First-principles data

When a C atom (in C11H20O2; bonded to 3 H and C; one of 6 alike) of reacted 2,2,6,6-tetramethyl-3,5-heptanedione (enol) (turned into C12H23O2 (with CH3 from the slab, on Si)) on amorphous SiO2 with a surface Si-CH3 density of 4.1 nm⁻² (θ = 0.34 nm⁻²) is calculated with r2SCAN ΔSCF on r2SCAN+rVV10 geometries (remark: its lab check passed, but had no case like this; one small patch, and a learned potential made the glass; other products may be lower), the E_B(C 1s) (adsorbate-free surface E_vac = 0, calibrated to one experimental line) is 289.29 eV.
When a C atom (in C8H13Pt; bonded to H, 2 C and Pt; one of 4 alike) of the adsorbed product of the step Pt(MeCp)Me3 → Pt(MeCp)Me2* + Me* on Ru(0001), with a quarter layer of O in hcp hollows (2×2) (coverage 0.99 per nm²) is calculated with RPBE ΔSCF on r2SCAN+rVV10 geometries (remark: its lab check passed, but had no case like this; the product may have lower forms), the binding energy of the C 1s photoemission line (zero at the Fermi level, calibrated using one measured line) is 284.43 eV.
When a C atom (in CO; bonded to O, and to 3 Mo of the surface; one of 2 alike) of the adsorbed product of the step Co(C5H5)(CO)* → Co(C5H5)* + CO* (earlier: CoCp(CO)2 dissociates at its bond to CO) on pristine Mo(110) (θ = 0.89 nm⁻²) is calculated with PBEsol ΔSCF on r2SCAN+rVV10 geometries (remark: its lab check passed, but had no case like this; the product may have lower forms), the binding energy of the C 1s photoemission line (zero at the Fermi level, calibrated using one measured line) is 284.77 eV.
We ran r2SCAN ΔSCF on r2SCAN+rVV10 geometries on a C atom (bonded to O and 3 C) of intact adsorbed tBuOH on non-crystalline Al2O3 carrying 7.2 OH per nm² of surface (θ = 0.90 nm⁻²) (remark: one small patch, and a learned potential made the glass; the surface is metastable, as it has a lower form) and found that its E_B(C 1s) (adsorbate-free surface E_vac = 0, calibrated to one experimental line) is 292.83 eV.
We ran PBEsol ΔSCF on r2SCAN+rVV10 geometries on a C atom (bonded to 3 H and C; one of 4 alike) of intact adsorbed Si(OEt)4 on hydroxylated monoclinic HfO2(-111) surface (2.3 terminal OH/nm², 2.3 bridging OH/nm²) (θ = 0.76 nm⁻²) (remark: its lab check passed, but had no case like this) and found that its E_B(C 1s) (adsorbate-free surface E_vac = 0, calibrated to one experimental line) is 289.69 eV.
We ran r2SCAN ΔSCF on r2SCAN+rVV10 geometries on a C atom (bonded to O and W; C-O 1.14 Å, C-W 2.06 Å; one of 3 alike) of intact adsorbed W(CO)6 on pristine p(2×2)-reconstructed Si(100) with buckled dimers (θ = 0.85 nm⁻²) (remark: its lab check passed, but had no case like this; at best metastable, as a reacted form is lower; less sure, as electrons probably drifted into a level that the hole pulls down) and found that its E_B(C 1s) (adsorbate-free surface E_vac = 0, calibrated to one experimental line) is 292.13 eV.
We ran RPBE ΔSCF on r2SCAN+rVV10 geometries on a C atom (bonded to 3 H and C; one of 4 alike) of intact adsorbed SiH2(NEt2)2 on clean C54-TiSi2(001) (θ = 0.64 nm⁻²) (remark: its lab check passed, but had no case like this; the thin slab distorts; the surface is metastable, as it has a lower form; partly dissociated, with a bond stretched by over 18%) and found that its binding energy of the C 1s photoemission line (zero at the Fermi level, calibrated using one measured line) is 284.99 eV.